First-principles data

[r²SCAN] ErCr4Ga4Al4 (No. 139) (remark: 4f moments left out): largest local moment = 2.83 μ_B, magnetisation μ0M = 0.00 T, Fermi-level spin polarization magnitude = 0.0 %, energy advantage of parallel spin alignment over the best alternative arrangement = -386 meV per magnetic atom
[r²SCAN] RbCoO2 (I-42d): largest local moment = 2.54 μ_B, magnetisation μ0M = 0.00 T, energy advantage of parallel spin alignment over the best alternative arrangement = -287 meV per magnetic atom
[r²SCAN] ScMg2 (No. 194) (remark: the magnetic order is undecided): largest local moment = 0.26 μ_B, magnetisation μ0M = 0.00 T, Fermi-level spin polarization magnitude = 0.0 %, energy advantage of parallel spin alignment over the best alternative arrangement = -2.4 meV per magnetic atom
[r²SCAN] Ni2Th2CmN5 (No. 71): largest local moment = 6.49 μ_B, energy advantage of parallel spin alignment over the best alternative arrangement = 35 meV per magnetic atom
[r²SCAN] NpAuPb (No. 216): largest local moment = 3.78 μ_B, magnetisation μ0M = 0.00 T, Fermi-level spin polarization magnitude = 0.0 %, energy advantage of parallel spin alignment over the best alternative arrangement = -19 meV per magnetic atom
[r²SCAN] CaLaSi2 (Pmmn) (remark: the magnetic order is undecided): largest local moment = 0.17 μ_B, magnetisation μ0M = 0.06 T, Fermi-level spin polarization magnitude = 21 %, energy advantage of parallel spin alignment over the best alternative arrangement = 2 meV per magnetic atom
[r²SCAN] Cs2Na3GdO4 (No. 72) (remark: the magnetic order is undecided): largest local moment = 6.80 μ_B, magnetisation μ0M = 0.40 T, energy advantage of parallel spin alignment over the best alternative arrangement = 0.0 meV per magnetic atom
[r²SCAN] TiNb2Ru5Ge2 (R-3m): largest local moment = 0.29 μ_B, magnetisation μ0M = 0.06 T, Fermi-level spin polarization magnitude = 52 %, energy advantage of parallel spin alignment over the best alternative arrangement = 4 meV per magnetic atom
[GGA-PBE] BaSc6Sb4 (I4/mmm): largest local moment = 0.39 μ_B, magnetisation μ0M = 0.00 T, Fermi-level spin polarization magnitude = 0.0 %, energy advantage of parallel spin alignment over the best alternative arrangement = -1.6 meV per magnetic atom
[r²SCAN] Ti4(CN2)N4 (No. 71) (remark: the magnetic order is undecided): largest local moment = 0.17 μ_B, magnetisation μ0M = 0.05 T, Fermi-level spin polarization magnitude = 4 %, energy advantage of parallel spin alignment over the best alternative arrangement = 1 meV per magnetic atom